DFT results

Zn3CuSn3SiP8 (C2, No. 5) by WC (remark: doubtful: it includes the strain energy of another functional's geometry) → ΔE_mix vs. C2 Zn4Sn3SiP8 and C2 Cu4Sn3SiP8 4.850 meV per atom